| formula | case | method | remark | Be incorporation energy per Be (wurtzite BeO in, monoclinic ZrO2 out) [eV per Be] | doping-induced change in vacuum-level offset (absolute value) [eV] |
|---|---|---|---|---|---|
| vacuum-separated ZrO2 (101) slab containing 6 cation planes and constructed from the tetragonal structure (space group P42/nmc) | Miller indices referred to a 3.6 × 3.6 × 5.2 Å cell, clean surfaces, 1 Be substituting for Zr and 1 O vacancy per 45 Å² cell, dopants in the central layers | LDA on r2SCAN+rVV10 geometries | not checked against measurements; the doped film is only metastable | 2.790 | 0.27 |